First-principles data

| Crystal | Space group | Case | Functional | Remark | Result | lab value |
|---|---|---|---|---|---|---|
| PoSe₃ (001) surface | Im3̄m | film thickness 17.6 Å | GGA-PBEsol | - | electron work function 4.9 eV | - |
| Cu₂PtTi | P2₁/m | - | HSE12s | - | density of states N(E) averaged over approximately E_F ± 0.4 eV 0.433 states/eV per atom | - |
| HfSiW | Pnma | potassium incorporated on the hafnium sublattice (K(Hf)), substituted fraction x = 1/8 | r²SCAN | - | density of states N(E) averaged over approximately E_F ± 0.4 eV 0.299 states/eV per atom | - |
| Au₃BiInSn | R3 | neutral bismuth self-interstitial (Biᵢ), 24-atom supercell, referenced to the pure elements | GGA-PBEsol | doubtful: the cells may differ in a second way, such as a distortion that only some of them made, so their differences needn't come from the stated change | formation energy 0.0 eV | - |
| HC₂N₃ (110) surface | Cmc2₁ | film thickness 7.7 Å | r²SCAN | - | E_vac − E_CBM 3.4 eV | - |
| KO₆Ti₃ | P2₁/m | - | LDA | - | density of states N(E) averaged over approximately E_F ± 0.4 eV 0.591 states/eV per atom; degree of spin polarisation around E_F 10.09 %; maximum site-projected spin moment 0.220 μ_B | - |
| Bi6TeO12 | R-3 | S substituting for O (next to 1 Te), 1 in 24 | mBEEF | doubtful: it includes the strain energy of another functional's geometry | substitutional energy 2.7 eV | - |
| scheelite-type barium molybdate | - | - | B3LYP | - | calculated width of the largest electronic gap close to E_F 6.051 eV; calculated E_gap (HOMO-LUMO) 6.051 eV | optical gap 4.47 eV (scheelite, powder, ball-milled 30 min at 850 rpm, crystallite size 27 nm, UV-Vis absorption) |
| PdScSi | - | thin (112̄0)-oriented layer, thickness ≈ 11 Å, indices referred to the ordered cell | GGA-PBEsol | - | unit-cell parameter a 6.274 Å; lattice parameter b 7.318 Å; average distance from each atom to its closest neighbor 2.539 Å; thickness d from the bottommost to the topmost atom 8.512 Å | - |
| Br₁₈Mg₃MnSn₂ | P1̄ | - | GGA-PBEsol | doubtful: it relaxed to a cell whose proportions differ from the given one's by over 8% | effective mass of electrons 2.12 mₑ | - |
| CaRhCoP2 | I-4m2 | neutral P-on-Rh antisite, 25-atom cell, from the pure elements | GGA-PBEsol | - | formation energy 2.7 eV | - |
| P₃Sc₄Te | P6₃/mmc | selenium incorporated on the phosphorus sublattice (Se(P)) (site 1 of 2), substituted fraction x = 1/18 | r²SCAN | - | density of states N(E) averaged over approximately E_F ± 0.4 eV 0.301 states/eV per atom | - |